- CsLuS2 (R-3m): r²SCAN+rVV10 √⟨u²⟩ per Cartesian component for Cs at 0 K 0.045 angstrom, √⟨u²⟩ per Cartesian component for Lu at 0 K 0.034 angstrom, √⟨u²⟩ per Cartesian component for S at 0 K 0.051 angstrom
- Ga6La4O15 (Ima2): r2SCAN La phonon band center 131 cm^-1, Ga phonon band center 248 cm^-1, O phonon band center 425 cm^-1
- CdI2-type GeI2 (P-3m1): r²SCAN+rVV10 √⟨u²⟩ per Cartesian component for Ge at 298 K 0.162 angstrom, √⟨u²⟩ per Cartesian component for I at 298 K 0.140 angstrom
- AlBa2H7 (C2/c): r2SCAN high-frequency dielectric constant 4.00, ionic dielectric constant 6.97, refractive index (RI) 2.00, birefringence 0.051, R (below E_g) 0.111, electronic part of the polarisability (α_el) 16.8 Å³ per formula unit
- AgF6Si (P-1), absolute temperature 300 K: r2SCAN median heat-carrier speed in the most thermally conductive direction 2.2 km/s, median lifetime of heat-carrying phonons along the direction of highest thermal conductivity 4.6 ps
- BaMg2 (P63/mmc): r2SCAN ⟨v_F²⟩^(1/2) 0.41 ×10⁶ m/s, ω_log 9.9 meV, Allen–Dynes root-mean-square phonon frequency ω_2 13 meV, Eliashberg function moment 2∫ω α²F(ω) dω 73 meV², phonon energy at which the cumulative electron-phonon coupling λ(ω) reaches half its total 8.1 meV, ħω_max 27 meV
- Ga7InSb8 (F-43m): r²SCAN + SOC (remark: The undoped crystal's own electrons and holes change the coefficient by 10 μV/K or more up to 10¹⁸ per cm³ at 300 K, up to 10¹⁹ at 600 K and up to 10¹⁹ at 900 K, and the second set's often at heavier doping and lower temperature too. Those values, of which some even have their sign reversed, hang on the gap, and on giving electrons and holes the same relaxation time. r2SCAN usually makes a gap too narrow. HSE06 gives these bands a gap of 0.42 eV) Seebeck coefficient at zero doping and 300 K with 1/τ(E) ∝ DOS(E) -68 μV K⁻¹, Seebeck coefficient at zero doping and 600 K with 1/τ(E) ∝ DOS(E) -30 μV K⁻¹, Seebeck coefficient at zero doping and 900 K with 1/τ(E) ∝ DOS(E) -26 μV K⁻¹
- Ca2Mo3O8 (P63mc): r²SCAN+U and HSE06 wavenumber of the most intense infrared band 383 cm^-1, intensity of the strongest infrared line 3841 km/mol, total intensity of the IR-active modes 12007 km/mol, highest LO frequency of the IR-active modes 671 cm^-1
- P4SiSnZn2 (I-4), hole-type charge carriers: HSE06 + SOC Seebeck coefficient at room temperature and a carrier concentration of 1e+18 cm⁻³ 520 μV K⁻¹, Seebeck coefficient at room temperature and a carrier concentration of 1e+19 cm⁻³ 328 μV K⁻¹, Seebeck coefficient at room temperature and a carrier concentration of 1e+20 cm⁻³ 164 μV K⁻¹, Seebeck coefficient at room temperature and a carrier concentration of 1e+21 cm⁻³ 52 μV K⁻¹
- B2Se6Sr (Cmc21): r2SCAN Tr(ε_∞)/3 5.70, orientationally averaged static dielectric constant ε(0) 8.8, average polar phonon energy 16 meV, ⟨ħω_ph⟩ 30 meV
- Ag3AsS4 (P-43n), electrons: HSE06 + SOC Seebeck coefficient at room temperature and a carrier concentration of 1e+18 cm⁻³ -307 μV K⁻¹, Seebeck coefficient at room temperature and a carrier concentration of 1e+19 cm⁻³ -130 μV K⁻¹, Seebeck coefficient at room temperature and a carrier concentration of 1e+20 cm⁻³ -35 μV K⁻¹
- Cu2SSe3SnZn (Cm): r2SCAN (remark: may be too low, without LO-TO splitting) phonon cut-off frequency ν_max 314 cm^-1
- HgMgS2 (Pmc21): r2SCAN effective longitudinal optical phonon frequency 28 meV
- O6P2Pd (Pmna), hole-type charge carriers: r²SCAN + SOC (remark: The holes are so heavy that they may hop rather than move in bands, which the calculation assumes) Seebeck coefficient at 900 K and a carrier concentration of 1e+18 cm⁻³ 844 μV K⁻¹, Seebeck coefficient at 900 K and a carrier concentration of 1e+19 cm⁻³ 646 μV K⁻¹, Seebeck coefficient at 900 K and a carrier concentration of 1e+20 cm⁻³ 448 μV K⁻¹, Seebeck coefficient at 900 K and a carrier concentration of 1e+21 cm⁻³ 247 μV K⁻¹
- CaLa2S4 (I-42d): r2SCAN highest electromechanical coupling k² in the thickness-shear mode 2.6 %, largest effective e_31 of a substrate-clamped film 0.53 C m⁻², maximum harvesting FOM (e_31,f)²/(ε_0ε_r) 1.4 GPa
- Mg4GeSi (P4/mmm): r2SCAN √⟨u²⟩ per Cartesian component for Mg at 298 K 0.098 angstrom, √⟨u²⟩ per Cartesian component for Ge at 298 K 0.082 angstrom, √⟨u²⟩ per Cartesian component for Si at 298 K 0.083 angstrom